First-principles data

Ga₅PAs₃Sb in R3m, under uniaxial strain of +0.75% in the [112̄0] direction by PET-OMat-S (machine-learned potential) => wavenumber of the lowest-lying optical phonon at the Brillouin zone centre (negative if imaginary) 38.79 cm^-1
intermetallic ZnZrIrNi in F4̄3m by SevenNet-l3i5 (machine-learned potential) => wavenumber of the lowest-lying optical phonon at the Brillouin zone centre (negative if imaginary) 75.81 cm^-1
lanthanum thallium oxide (LaTlO₃) in P6₃/mmc by HSE06 => wavenumber of the lowest-lying optical phonon at the Brillouin zone centre (negative if imaginary) -51.73 cm^-1
intermetallic SrPt₅ in P6/mmm, (101̄0) biaxial strain, ε∥ = +2.4%, ε⊥ = 0 by PBEsol => wavenumber of the lowest-lying optical phonon at the Brillouin zone centre (negative if imaginary) 53.68 cm^-1
fluorite-type SrCl2 in Fm-3m by PBEsol => wavenumber of the lowest-lying optical phonon at the Brillouin zone centre (negative if imaginary) 141.3 cm^-1, average κL at 300 K 2.849 W/(m·K), directionally averaged lattice thermal conductivity at 300 K without isotope scattering 2.872 W/(m·K); vs experiment: thermal conductivity = 2.2074 W/(m K) (ceramic, 299.01 K, hot pressed with 3 vol% TiO2, corrected for TiO2 and radiation, radial heat flow)
intermetallic WPt₅ in P6̄2m, under 4.5 GPa by CHGNet 0.3.0 (machine-learned potential) => wavenumber of the lowest-lying optical phonon at the Brillouin zone centre (negative if imaginary) 63.07 cm^-1
YHf2N3 in P-3m1 by PBEsol => wavenumber of the lowest-lying optical phonon at the Brillouin zone centre (negative if imaginary) 103.9 cm^-1, phonon-limited in-plane resistivity ρab at 300 K 12.82 micro-ohm cm, c-axis resistivity due to electron-phonon scattering at 300 K 12.62 micro-ohm cm, λe-ph 0.519, mean free path of electrons at 300 K 8.279 nm
HgZn₂CdSSe₃ in Cm, biaxial ε∥ = -1.5%, (001) plane by PET-OMat-S (machine-learned potential) => wavenumber of the lowest-lying optical phonon at the Brillouin zone centre (negative if imaginary) 24.94 cm^-1
D03 Fe₃Al, biaxial ε∥ = +1.2%, (111) plane by HSE06 => wavenumber of the lowest-lying optical phonon at the Brillouin zone centre (negative if imaginary) 193.7 cm^-1
BaMgAsF in P4/nmm by r2SCAN => wavenumber of the lowest-lying optical phonon at the Brillouin zone centre (negative if imaginary) 65.68 cm^-1, mean electronic dielectric constant ε∞ 5.483, directionally averaged long-wavelength refractive index 2.342
In₂AlAs₂Sb in I4̄m2, under 1.5 GPa by r2SCAN => wavenumber of the lowest-lying optical phonon at the Brillouin zone centre (negative if imaginary) 41.98 cm^-1, average κL at 300 K 11.11 W/(m·K), basal-plane (⊥ c) lattice thermal conductivity at T = 300 K 13.00 W/(m·K), directionally averaged lattice thermal conductivity at 300 K without isotope scattering 11.14 W/(m·K)
TiMo₂CN₂ in Cm by SevenNet-l3i5 (machine-learned potential) => wavenumber of the lowest-lying optical phonon at the Brillouin zone centre (negative if imaginary) 148.7 cm^-1